First-principles data

With rev-vdW-DF2//r2SCAN+rVV10, we obtain for clean amorphous InGaZnO₄ with adsorbed CF₂ (coverage 0.86 per nm², intact) (remark: not checked against measurements; one small patch, and a learned potential made the glass; at best metastable, as a reacted form is lower in r2SCAN+rVV10; a bond of the surface opens) an adsorption energy (negative if bound) of -2.79 eV.
With HSE06-D3//r2SCAN+rVV10, we obtain for acetic acid adsorbed on hydroxylated α-Al2O3(0001), with 15.3 bridging OH per nm² (coverage 0.73 per nm², intact) (remark: not checked against measurements) an adsorption energy (negative if bound) of -1.02 eV.
With r2SCAN+rVV10//rev-vdW-DF2, we obtain for Al(N(CH3)2)2F adsorbed on Al/Rh-terminated RhAl(110) (remark: the same calculation in rev-vdW-DF2 missed its lab check) an adsorption energy E_ads (negative = bound) of -2.96 eV and a formation energy with Al(s), CH₄(g), NH₃(g), HF(g) and H₂(g) as reference species of -0.52 eV.
Calculations on N₂O on a hydroxylated hexagonal La₂O₃(0001) slab with 10.0 surface OH per nm² (coverage 0.83 per nm², intact) with ωB97M-V//r2SCAN+rVV10 (remark: not checked against measurements; one of several forms of this termination; the surface is metastable, as it has a lower form) yield an adsorption energy (negative if bound) of -0.33 eV.
With HSE06-D3//r2SCAN+rVV10, we obtain for HI/a-HfO₂ with 6.7 surface OH groups per nm² (coverage 0.84 per nm², intact) (remark: not checked against measurements; one small patch, and a learned potential made the glass; at best metastable, as a reacted form is lower in r2SCAN+rVV10) an adsorption energy (negative if bound) of -0.67 eV.
Calculations on the SiO adsorbate on the Ni/Si-terminated NiSi(111) facet with r2SCAN+rVV10//rev-vdW-DF2 (remark: the same calculation in rev-vdW-DF2 missed its lab check) yield an adsorption energy E_ads (negative = bound) of -3.84 eV and a formation energy relative to H₂O(g), SiH₄(g) and H₂(g) of -2.09 eV.
With r2SCAN+rVV10 in VASP, we obtain for Ni(CO)4 adsorbed on bare NiAl(110) (coverage 1.08 per nm², intact) (remark: this method missed its lab check; partly dissociated, with a bond stretched by over 18%; at best metastable, as a reacted form is lower in r2SCAN+rVV10) an adsorption energy (negative if bound) of -2.06 eV.
Calculations on iPrOH adsorbed on AlN(0001), with NH2 on three in four of the top Al atoms and NH3 on the rest (coverage 1.00 per nm², intact) with ωB97M-V//r2SCAN+rVV10 (remark: not checked against measurements; the slab has an unscreened polarization field) yield an adsorption energy (negative if bound) of -0.51 eV.
With rev-vdW-DF2//r2SCAN+rVV10, we obtain for InMe3 adsorbed on GaN(0001), with OH on three in four of the top Ga atoms and H2O on the rest (coverage 0.95 per nm², intact) (remark: not checked against measurements; the slab has an unscreened polarization field; the surface is metastable, as it has a lower form; a bond of the surface opens) an adsorption energy (negative if bound) of -0.72 eV.
Calculations on (CH₃)₃CNH₂ adsorbed on Rh(111) with a precoverage of 7.9 NH nm⁻² (1.01 nm² cell) with r2SCAN+rVV10//rev-vdW-DF2 (remark: the same calculation in rev-vdW-DF2 missed its lab check on clean surfaces; the slab's lower magnetic state isn't used) yield an adsorption energy E_ads (negative = bound) of -0.65 eV.
Calculations on aniline adsorbed on Mo(110), with half a layer of O in threefold hollows (2×1) (coverage 0.89 per nm², intact) with vdW-DF2 (remark: not checked against measurements) yield an adsorption energy (negative if bound) of -1.03 eV.
Calculations on HCHO adsorbate on the aluminum-terminated (001) face of θ-CuAl₂ with RPBE//rev-vdW-DF2 (remark: the same calculation in rev-vdW-DF2 missed its lab check) yield an adsorption energy E_ads (negative = bound) of -1.89 eV and a formation energy relative to CH₄(g), H₂O(g) and H₂(g) of 0.48 eV.
With ωB97M-V//r2SCAN+rVV10, we obtain for SOCl2 adsorbed on Si(100)-(2×1), with one H on each dimer atom (coverage 0.85 per nm², intact) (remark: not checked against measurements; at best metastable, as a reacted form is lower in r2SCAN+rVV10) an adsorption energy (negative if bound) of -0.40 eV.
With ωB97M-V//r2SCAN+rVV10, we obtain for XeF₂ adsorbed on the α-cristobalite SiO₂ (101) surface with 2.4 OSiMe3 nm⁻² and 2.4 OH nm⁻² (coverage 0.61 per nm², intact) (remark: not checked against measurements; distant slab atoms move, so it may depend on the cell's size; one of several forms of this termination; at best metastable, as a reacted form is lower in r2SCAN+rVV10) an adsorption energy (negative if bound) of -0.64 eV.
Calculations on SF4 adsorbed on β-Si3N4(0001) with 6.0 NH2 and 6.0 NH per nm² (coverage 0.67 per nm², intact) with rev-vdW-DF2//r2SCAN+rVV10 (remark: not checked against measurements) yield an adsorption energy (negative if bound) of -0.63 eV.
With r2SCAN+rVV10, we obtain for pyrrole adsorbed on Ir(111), with a quarter layer of O in fcc hollows (2×2) (coverage 0.98 per nm², intact) (remark: not checked against measurements; a bond of the surface opens) an adsorption energy (negative if bound) of -2.23 eV.